DFT results

Q: What does rev-vdW-DF2 give for PAt3 (R-3) (-0.75% biaxial strain in the (0001) plane)?
A: The harmonic average of the effective mass of holes over crystal directions is 0.660 m₀.

Q: What does rMS-RPBEl give for Al1 Sn1 Te3 (#162)?
A: The harmonic average of the effective mass of holes over crystal directions is 0.523 m₀.

Q: What does EV93 give for Al6 S1 Se5 (#156)?
A: The harmonic average of the effective mass of holes over crystal directions is 0.692 m₀.

Task: estimate the SCAN+rVV10 result for Al1 As1 Ga2 Se3 (#8).
Answer: harmonic average of the effective mass of holes over crystal directions 0.716 m₀

Task: estimate the PBEsol result for Al2 Hf1 N4 Zn1 (#6) (remark: doubtful).
Answer: harmonic average of the effective mass of holes over crystal directions 4.680 m₀

Task: estimate the HSE06+D3(BJ) result for C48H20I4 (#2) (remark: doubtful).
Answer: harmonic average of the effective mass of holes over crystal directions 4.110 m₀

Task: estimate the HSE06+D3 result for GeBr4 (germanium tetrabromide) (#15) (remark: doubtful).
Answer: harmonic average of the effective mass of holes over crystal directions 3.445 m₀

Task: estimate the LDA result for cubic Pb2ScNbO6 (Fm-3m) (remark: doubtful).
Answer: harmonic average of the effective mass of holes over crystal directions 0.721 m₀

Task: estimate the revTPSS result for In1 O4 Sc1 Zn1 (#160) (biaxial ε∥ = -1%, (0001) plane).
Answer: harmonic average of the effective mass of holes over crystal directions 1.756 m₀

Task: estimate the rSCAN result for S2 Se2 Sn1 Zr1 (#81).
Answer: harmonic average of the effective mass of holes over crystal directions 1.520 m₀

Q: What does WC give for Br3 Li3 Mo1 O3 (#146) (remark: doubtful)?
A: The harmonic average of the effective mass of holes over crystal directions is 0.736 m₀.

Task: estimate the LDA result for Cd1 Mn1 S2 (#8) (biaxial ε∥ = +1%, (100) plane) (remark: doubtful).
Answer: harmonic average of the effective mass of holes over crystal directions 0.698 m₀